DFT results

Mg3Ag4Zn4 in I4/mmm | r2SCAN | silver 4d occupation number per atom: 9.9 | barycentre of the filled part of the Ag 4d band referenced to the Fermi energy: -5.50 eV | zinc 3d occupation number per atom: 10 | barycentre of the filled part of the Zn 3d band referenced to the Fermi energy: -7.82 eV
triclinic RbRa2Fe2F9 in P1 | r2SCAN+U | hole effective mass mh* at 5° from [010]: 40 m_0
hexagonal Sr3OsN3 in P63/m | r2SCAN | mean Bader effective charge QB of Sr: 1.38 e | mean Bader effective charge QB of Os: 0.68 e | mean Bader effective charge QB of N: -1.53 e
cubic RhIrZnSn in F-43m | r2SCAN | Rh 4d partial density of states at the Fermi level per eV per Rh atom: 0.88 | Ir 5d partial density of states at the Fermi level per eV per Ir atom: 0.59 | Zn 3d partial density of states at the Fermi level per eV per Zn atom: 0.006 | Sn 5s partial density of states at the Fermi level per eV per Sn atom: 0.043 | Sn 5p partial density of states at the Fermi level per eV per Sn atom: 0.27